Calculated properties

H-terminated Si0.5Ge0.5(100)-(2×1) (one H per dimer atom) after adsorption of 6.5 O atoms/nm², 1.23 nm^2 surface supercell
functional: r²SCAN+rVV10
remark: a rebuilt layer, which a real surface needn't reach; one random arrangement of the alloy; this method missed its lab check on level shifts
shift of the vacuum level from the unmodified surface (against the potential deep in the slab): 0.15 eV

methyl-terminated OSG (SiCOH) with Me/Si = 1.0 (Si22C22O33H66 cell), one Kr atom, diffusion bottleneck in a single cell, its center 1.63 Å from the closest atom of the guest-free glass, closest contact d(Kr–H) = 2.71 Å
functional: r²SCAN+rVV10
remark: the glass is a bond-switching model
length of the hop over the barrier: 5.9 Å
largest net move of an atom of the glass in the hop over the barrier: 0.9 Å
barrier of that single hop from its shallower side (at coarser settings): 0.33 eV
barrier of that single hop from its deeper side (at coarser settings): 0.40 eV

the gas-phase dissociation Cu(acac)(NCMe)⁻ (rearranged) → Cu(acac)⁻ + MeCN, NCMe: acetonitrile, acac: acetylacetonato
functional: ωB97M-V//ωB97X-D3(BJ)
remark: not checked against measurements; the ion may have a lower form
dissociation energy at 0 K: 0.87 eV

the reaction Ru(CH2CHCH2)2(cod)* → Ru(CH2CHCH2)(CH2CCH2)(cod)* + H* on Ru(0001) precovered with 7.5 CO per nm², 1.59 nm² cell, cod: 1,5-cyclooctadiene
functional: harmonic transition-state theory on RPBE//rev-vdW-DF2
remark: may be too fast, as any rise to the separated fragments isn't counted; the reactant is unbound in this method, so this means little
log10 of the forward rate constant in s⁻¹ (200 °C): 10.6
log10 of the forward rate constant in s⁻¹ (300 °C): 11.1
log10 of the forward rate constant in s⁻¹ (400 °C): 11.4

cubic BAs (space group F-43m, no. 216), defect pair of a substitutional Be impurity at the B site and antisite As on the B sublattice, charge +1, atom: Be with 4 As at 2.12 to 2.13 Å, part of the defect
functional: r²SCAN ΔSCF
remark: such values missed their lab check, which had only other elements; one k-point can split like atoms by about 0.3 eV
core-level Be 1s binding-energy shift (relative to Be on B's site at charge -1): 0.91 eV

amorphous In-Zn-O with In:Zn = 1:3, Zn atom (bonded to 4 O at 1.91 to 2.10 Å), undefected host, quenched structure no. 7
functional: r2SCAN meta-GGA
remark: such values missed their lab check; a learned potential made the glass
quadrupole coupling C_Q of ⁶⁷Zn: -22.7 MHz
field-gradient asymmetry η: 0.57

amorphous In-Ga-O with In:Ga = 1:5, O atom (bonded to 1 In and 2 Ga; 2.56 Å from the defect) at interstitial H (charge -1; as H on metal; nearest metals Ga at 1.7 Å, In at 1.8 Å, Ga at 2.3 Å, In at 2.8 Å and Ga at 3.6 Å)
functional: r2SCAN meta-GGA
remark: such values missed their lab check; a learned potential made the glass; usually not the lowest form at this charge
quadrupole coupling C_Q of ¹⁷O: 5.92 MHz
field-gradient asymmetry η: 0.51

H interstitial in amorphous In-Ga-Zn-O (In:Ga:Zn = 2:1:2), charge state -1, hydroxyl group, bonds O–Ga 2.10 Å, O–Zn 2.14 Å, O–In 2.19 Å, nearest H···O contact 2.26 Å
functional: r2SCAN meta-GGA
remark: a learned potential made the glass; this method's wavenumbers just missed their lab check
harmonic O-H stretch wavenumber: 3547 cm-1
O-H bond length: 0.971 Å
Bader charge of H: 0.53 e

amorphous Al2O3 surface with OH at an areal density of 7.2 nm⁻², N atom (in C12H31MoN4; bonded to C and Mo; one of 2 alike) of reacted Mo(NtBu)2(NMe2)2 (turned into C12H31MoN4 (with H from the slab, on O)), θ = 0.45 nm⁻²
functional: PBEsol ΔSCF on r²SCAN+rVV10 geometries
remark: its lab check passed, but had no case like this; one small patch, and a learned potential made the glass; the surface is metastable, as it has a lower form; other products may be lower
core-level N 1s binding energy (from the vacuum level of the adsorbate-free surface, calibrated to one measured line): 402.88 eV

clean GaAs(110), band of the rock of CH3 bonded to Si (mixed with the antisymmetric Si-C stretch of CH3 bonded to Si; the 2nd highest in wavenumber of 3 such; 2 modes per cell) at the reacting site after the step SiMe3(NMe2) → SiMe3* + NMe2*, supercell cross-section 1.4 nm²
functional: rev-vdW-DF2
remark: the product may have lower forms
harmonic wavenumber (intensity-weighted mean): 734 cm-1

vitreous Y2O3, reaction Y-O + HBr → Y-Br + H-O of one molecule with one Y-O bond, one typical site: 2.45 Å bond, attacked Y with 7 O neighbors, leaving O with 4 Y neighbors, angles to the bond 88°, 91° and 141°
functional: r²SCAN+rVV10
remark: this method missed its lab check on reaction energies; a learned potential made the glass; other bonds change too; the search is unsure in glasses with a metal; the molecule falls apart with no barrier; the attacked bond doesn't fully break
free energy of reaction (each gas at 1 bar, 25 °C): -0.12 eV
free energy of reaction (each gas at 1 bar, 400 °C): 0.50 eV
free energy of reaction (each gas at 1 bar, 900 °C): 1.30 eV

Cu(111) (clean surface), surface Cu atom (bonded to 9 Cu, and to C of the adsorbate; 0.1 Å above the adsorbate-free surface's top heavy atom; one of 6 alike) beside the adsorbed product of the step Co(C5H5)(CO)* → Co(C5H5)* + CO* (earlier: CoCp(CO)2 dissociates at its bond to CO), θ = 1.14 nm⁻²
functional: r²SCAN ΔSCF on r²SCAN+rVV10 geometries
remark: its lab check passed, but had no case like this; may be in another magnetic state; the product may have lower forms
core-level Cu 2p3/2 binding energy (from the Fermi level, calibrated to one measured line): 933.01 eV
core-level Cu 2p3/2 binding-energy shift (relative to the substrate's own line): 0.21 eV
initial-state part of the Cu 2p3/2 shift (relative to the substrate's own line): 0.28 eV
final-state (screening) part of the Cu 2p3/2 shift (relative to the substrate's own line): -0.07 eV

a single Na adatom on bare Ge(100), with buckled dimers (p(2×2))
functional: transition-state theory on rev-vdW-DF2 with r²SCAN+rVV10's prefactor
remark: the same calculation in r2SCAN+rVV10 missed its lab check on barriers; it lies within the top layers, so is no ordinary adatom; only a scale, as the barrier is under 3 kT
rate per path of hopping in the easiest direction (25 °C): 3.7e+11 s⁻¹
rate per path of hopping in the easiest direction (100 °C): 5.1e+11 s⁻¹
rate per path of hopping in the easiest direction (250 °C): 7.4e+11 s⁻¹
rate per path of hopping in the easiest direction (400 °C): 9.1e+11 s⁻¹

(001)-oriented polar orthorhombic HfO2 (space group Pca2_1) between short-circuited titanium-terminated TiN(111) electrodes, 8 cation planes thick, rock-salt TiN strained to fit the film, abrupt single-domain model, polarization counted from cubic fluorite, with 1 O removed for each outermost cation at its top interface, at the top electrode
functional: PBEsol on r²SCAN+rVV10 geometries
remark: the same calculation in r2SCAN+rVV10 missed its lab check; electrons in the film probably pin an interface's barrier; includes any change in the interface's bonding
change in the electron barrier on polarization switching (pointing away from the electrode minus toward it): 0.80 eV

outward diffusion of B at the stepped Ir(211) surface, 1.4 B atoms/nm², from its most stable site up to 2.15 Å deep to that on the surface
functional: r²SCAN+rVV10 + harmonic transition-state theory on rescaled rev-vdW-DF2 geometries and vibrations
remark: not checked against measurements; the saddle leads to a state with a displaced host atom
log10 of the rate constant in s⁻¹ (200 °C): 7.1
log10 of the rate constant in s⁻¹ (300 °C): 8.2
log10 of the rate constant in s⁻¹ (400 °C): 8.9

non-crystalline In–Ga–Zn oxide with [In]:[Ga]:[Zn] = 5:1:3, O atom (bonded to 3 In and 1 Zn; 3.59 Å from the defect) at interstitial H (charge -1; as a hydroxyl; nearest metals In at 2.5 Å, In at 2.5 Å, Zn at 2.5 Å, In at 2.6 Å and In at 2.7 Å)
functional: r2SCAN meta-GGA
remark: not checked against measurements; a learned potential made the glass; it may ionize in a larger cell; metals trap two of the electrons, and in HSE06 such forms are almost never as stable as charge +1; includes a lasting rearrangement of the glass; without the cell's charged background, about 0.2 eV higher per unit of positive charge; with the core hole its sign may differ
initial-state O 1s binding-energy shift (relative to its element's mean in the defect-free film): -0.05 eV
initial-state O 1s binding-energy shift (relative to the same atom without the defect): -0.13 eV

cubic PtAl (space group P213, no. 198), suspended (100)-oriented film, 1.22 nm in thickness,, ordered adsorption of 4.2 F atoms per nm² on the upper surface of a film 10 atomic layers thick, both surfaces ending in Al/Pt and cut 0.92 Å above the next Al/Pt layer, current flow at 300 K along the in-plane <100> direction that conducts less
functional: PBEsol + non-self-consistent spin-orbit coupling on rescaled r²SCAN geometries
remark: not checked against measurements
ballistic conductance per width: 3.94 G₀/nm
ballistic conductance per cross-sectional area: 0.251 ×10¹⁵ S/m²
ratio to the bulk's ballistic conductance per area: 1.27
ratio to the bulk's conductivity (at the same constant relaxation time): 1.17
ratio to the clean film's ballistic conductance (along the same crystal direction): 0.878

La_Hf–V_O complex at the 180° (100) domain wall in orthorhombic Pca2_1 HfO2, reversed tetragonal distortion with in-register polar layers, q = +1, complex at (0, 0, 0) and (-0.25, -0.25, 0.25) of the nonpolar parent cell, 3-coordinated O site, 51 Å² of wall per defect
functional: PBEsol on r²SCAN+rVV10 geometries
remark: not checked against measurements; uncorrected for its images' field, which can attract the wall
size of its energy difference between the two domains: 0.001 eV

rutile TiO2, substitutional Co impurity at the Ti site, charge 0, spin 1/2, about C1 symmetry, nucleus: Ti with 6 O at 1.88 to 2.01 Å, 3.5 Å from the atom with the most spin
functional: DD-PBE0 on HSE06 geometries
remark: hardly checked against measurements for such a metal; a lower, rearranged state exists
isotropic ⁴⁷Ti hyperfine coupling a: 0.81 MHz
axial ⁴⁷Ti hyperfine coupling b (A∥ = a + 2b): 0.02 MHz

(0001)-oriented beta-Si3N4 with surface concentrations of 6.0 NH2/nm2 and 6.0 NH/nm2, reaction N-Al(NH2)(OiPr)* + NH3 → N-Al(NH2)2* + iPrOH (co-reactant's ligand exchange; following N-H* + AlMe2(OiPr) → N-AlMe(OiPr)* + CH4 and then N-AlMe(OiPr)* + NH3 → N-Al(NH2)(OiPr)* + CH4; the grafted Al is bonded to one N and two NH2 of the surface), slab area 1.50 nm² per cell
functional: HSE06-D3(BJ)//r²SCAN+rVV10 with a ωB97M-V cluster correction
remark: r2SCAN+rVV10 missed its lab check on barriers
transition-state energy (relative to the separated reactants): 1.12 eV
reverse barrier (from the adsorbed products): 0.77 eV

hexagonal CrSi2 (space group P6222, no. 180), C40-type structure, tensile axis [2-1-10], uniaxial stress state
functional: RPBE
remark: the same calculation in r2SCAN missed its lab check
ideal tensile strength (first peak of the true stress): 28.8 GPa

reaction Ni(Me-amd)2* → Ni(CH3NC(CH3)NCH2)(Me-amd)* + H* on Al-terminated Ni2Al3(10-11), Me-amd: N,N'-dimethylacetamidinate
functional: RPBE//rev-vdW-DF2
remark: the barrier may be too low, as DFT didn't follow the whole path
activation barrier from the adsorbed reactant: 1.32 eV
energy of the transition state relative to the gas-phase reactant: -1.88 eV

Mg_3 cluster on bare TiSi2(001) with the C54 (Strukturbericht) structure, most stable flat-lying geometry
functional: r²SCAN+rVV10
remark: the thin slab distorts; the surface is metastable, as it has a lower form
shortest Mg-Mg distance within the cluster: 2.85 Å
shortest distance to a surface Si atom: 2.56 Å
net Hirshfeld spin moment on the cluster: 0.0 μB
adhesion energy against the free cluster frozen in this shape (positive if bound): 4.48 eV

the reaction Al(CH3)2Cl* → Al(CH3)Cl* + CH3* on Al/Ni-terminated NiAl(110) precovered with 2.4 acac per nm², 1.64 nm² cell, acac: acetylacetonate
functional: optB88-vdW//rev-vdW-DF2
remark: the same calculation in rev-vdW-DF2 missed its lab check on clean surfaces' barriers; the saddle has no imaginary mode on a rigid slab; the clean surface's cell may differ in width
energy of the transition state less that on the clean surface, both relative to the gas: 0.23 eV

polar orthorhombic (Pca21) Hf0.5Zr0.5O2 with Ge on 3.12% of the cation sites and Ce on 3.12% of the cation sites, stress-free, one quasi-random Hf15Zr15GeCeO64 cell, single domain, axis 1 the long one and 3 along the polarization as counted from fluorite
functional: r²SCAN+rVV10
remark: not checked against measurements
piezoelectric constant e33: -1.62 C/m²
piezoelectric constant e31: -1.77 C/m²
piezoelectric constant e32: -1.69 C/m²
piezoelectric constant e15: -0.26 C/m²
piezoelectric constant e24: 0.72 C/m²

16-formula-unit cell of brookite TiO2 with 1 Ce substituted for Ti, under stress-free conditions
functional: DFT-LDA
remark: the same calculation in r2SCAN+rVV10 missed its lab check; the rutile cell can't hold a distortion that may lower it; these methods wrongly put other TiO2 phases below rutile; the brookite cell's phonons weren't tested
energy relative to the rutile phase: -43.3 meV per formula unit

single Co adatom on one layer of pseudomorphic Ru on Mo(110)
functional: transition-state theory on r²SCAN+rVV10
remark: not checked against measurements; the adatom is partly embedded, or the surface buckles under it; probably depends on the cell's size; the added element's arrangement is assumed; the prefactor is assumed, and may be tenfold off
rate per path of exchange with a surface atom (25 °C): 1.2 s⁻¹
rate per path of exchange with a surface atom (100 °C): 540 s⁻¹
rate per path of exchange with a surface atom (250 °C): 620000 s⁻¹
rate per path of exchange with a surface atom (400 °C): 3.3e+07 s⁻¹

substrate-free HfO2 film with a thickness of 8 cation layers, cut parallel to the (101) plane of the polar Pca21 crystal, P ∥ c, F⁻(ads) on the P+ face and substitutional F_O on the P− face, 1 of each per 36 Å² cell
functional: PBEsol on r²SCAN+rVV10 geometries
remark: not checked against measurements; the bare film is only metastable
energy change from the bare film (per pair of charges put on the faces, taking up HF and giving off H2O, negative if favorable): -4.094 eV

m-ZrO2, substitutional Sr impurity at the Zr site, total magnetization (μB): 1 for q = +1, 0 for q = 0
functional: DD-r²SCAN
remark: the same atoms are lower as another defect; from an extrapolated curve; such barriers missed their lab check, and real ones can be far lower
Marcus capture barrier (electron capture at charge +1): 2.17 eV

a-InGaZnO4 with 6.9 surface OH sites per nm², band of the symmetric C-H stretch of CH3 bonded to Al (2 modes per cell) at the reacting site before the step O-H* + O-AlMe2* → (O)2AlMe* + CH4 (earlier: AlMe3 monomer binds at O-H and loses Me as CH4), supercell cross-section 1.2 nm²
functional: rev-vdW-DF2
remark: such values missed their lab check in r2SCAN+rVV10; one small patch, and a learned potential made the glass
harmonic wavenumber (intensity-weighted mean): 2902 cm-1

Si (Fd-3m) with N on 0.463% of the Si sites (2.3×10²⁰ cm⁻³), periodic array of neutral dopants, at the undoped r2SCAN lattice, site symmetry 3m, no spin-orbit coupling
functional: r2SCAN meta-GGA
remark: not checked against measurements; another form is close in energy, and other methods may prefer it
shift on doping of the lowest level into which the conduction band edge splits (minority spin): -0.068 eV
spectral weight of the lowest level into which the conduction band edge splits (minority spin): 35 %
shift on doping of the second-lowest level into which the conduction band edge splits (minority spin): 0.012 eV
spectral weight of the second-lowest level into which the conduction band edge splits (minority spin): 48 %
shift on doping of the third-lowest level into which the conduction band edge splits (minority spin): 0.185 eV
spectral weight of the third-lowest level into which the conduction band edge splits (minority spin): 15 %

wurtzite GaN, defect pair of a substitutional Sc impurity at the Ga site and a substitutional Mn impurity at the Ga site, charge -1, spin 5/2, about Cs symmetry, nucleus: Mn with 4 N at 2.06 to 2.08 Å, part of the defect and with the most spin
functional: HSE06 hybrid DFT
net spin on the atom (in its Voronoi cell): 4.552 electrons
net s spin on the atom (in its PAW sphere): 0.028 electrons
net p spin on the atom (in its PAW sphere): 0.072 electrons
net d spin on the atom (in its PAW sphere): 4.289 electrons